Simulation summary

When an O atom (bonded to 4 Zn; 2.79 Å from the defect) at interstitial H (charge -1; as H on metal; nearest metals Zn at 1.7 Å, Ga at 1.7 Å, Zn at 2.7 Å, Zn at 3.0 Å and Zn at 3.1 Å) in amorphous Ga-Zn oxide (Ga:Zn = 1:2) is calculated with r2SCAN meta-GGA (remark: not checked against measurements; a learned potential made the glass; usually not the lowest form at this charge; without the cell's charged background, about 0.2 eV higher per unit of positive charge; with the core hole its sign may differ), the O 1s binding energy shift in the initial-state approximation, relative to the O mean in the pristine film is -0.06 eV and the O 1s binding energy shift in the initial-state approximation, relative to the same atom without the defect is -0.05 eV.
When an O atom (bonded to 3 In; 3.92 Å from the defect) at interstitial H (charge +1; as a hydroxyl; nearest metals In at 2.5 Å, In at 2.7 Å, In at 2.9 Å, In at 3.2 Å and In at 3.3 Å) in indium gallium oxide (amorphous, 3 In per 1 Ga) is calculated with r2SCAN meta-GGA (remark: not checked against measurements; a learned potential made the glass; without the cell's charged background, about 0.2 eV higher per unit of positive charge; with the core hole its sign may differ), the O 1s binding energy shift in the initial-state approximation, relative to the O mean in the pristine film is -0.52 eV and the O 1s binding energy shift in the initial-state approximation, relative to the same atom without the defect is -0.06 eV.
When an O atom (bonded to 3 In and 1 Zn; 2.94 Å from the defect) at interstitial H (charge -1; as H on metal; nearest metals Zn at 1.7 Å, In at 1.9 Å, Zn at 2.2 Å, Zn at 3.3 Å and Zn at 3.3 Å) in amorphous In-Ga-Zn oxide (In:Ga:Zn = 5:1:6) is calculated with r2SCAN meta-GGA (remark: not checked against measurements; a learned potential made the glass; usually not the lowest form at this charge; without the cell's charged background, about 0.2 eV higher per unit of positive charge; with the core hole its sign may differ), the O 1s binding energy shift in the initial-state approximation, relative to the O mean in the pristine film is -0.08 eV and the O 1s binding energy shift in the initial-state approximation, relative to the same atom without the defect is -0.27 eV.
When an O atom (bonded to 2 In and 1 Ga; 3.60 Å from the defect) at an O vacancy with one H 3.7 Å away (charge -1; as H on metal; the missing O was bonded to 1 In, 1 Ga and 2 Zn; the metals nearest to the vacant site are Zn at 1.6 Å, In at 2.0 Å, In at 2.2 Å, Zn at 2.3 Å and Ga at 3.0 Å) in amorphous oxide with a metal composition of In:Ga:Zn = 4:2:3 is calculated with r2SCAN meta-GGA (remark: not checked against measurements; a learned potential made the glass; it may ionize in a larger cell; metals trap two of the electrons, and in HSE06 such forms are almost never as stable as charge +1; without the cell's charged background, about 0.2 eV higher per unit of positive charge; with the core hole its sign may differ), the O 1s binding energy shift in the initial-state approximation, relative to the O mean in the pristine film is 0.36 eV and the O 1s binding energy shift in the initial-state approximation, relative to the same atom without the defect is -0.04 eV.